Simulation summary

compound & case & functional & remark & result \\
\hline
amorphous In-Zn oxide (In:Zn = 2:1) & Zn atom (neighbours O at 1.99, 2.02 and 2.04 Å; H at 1.62 Å; nearest metal In at 2.90 Å; 1.62 Å from the defect) at an O vacancy holding one H (charge +1; as H on metal; the missing O was bonded to 3 In and 1 Zn; nearest metals Zn at 1.8 Å, In at 2.1 Å, In at 2.3 Å, In at 2.6 Å and In at 3.4 Å) & r²SCAN ΔSCF & not checked against measurements; a learned potential made the glass; without the cell's charged background, about 0.2 eV higher per unit of positive charge & Zn 2p core-level binding energy shift relative to the Zn average in the defect-free film 0.33 eV \\
Al-doped tetragonal (P42/nmc) HfO$_2$ with Al on 6.25% of cation sites and compensating vacancies on 1.56% of O sites & clamped to the polar phase's (111) plane at -1% biaxial strain, in its own lowest orientation, one quasi-random Hf30Al2O63 cell & HSE06 on r²SCAN+rVV10 geometries & not checked against measurements; the tetragonal cell is distorted, and is tetragonal only on average & HOMO offset relative to the polar Pca2_1 film, with levels aligned at the anions -0.06 eV; conduction-band-minimum shift from the polar Pca21 film's value, anion-aligned 0.29 eV \\
YHCl$_2$ → YCl$_2$ + H (gas phase) & - & CCSD(T)//ωB97X-D3(BJ) & not checked against measurements & bond dissociation energy D_0 3.02 eV \\
reaction MoF$_2$Cl(g) + e⁻ → MoFCl⁺(g) + F(g) + 2e⁻ & - & ωB97M-V//ωB97X-D3(BJ) & not checked against measurements & thermochemical reaction threshold ΔE(0 K) 14.08 eV \\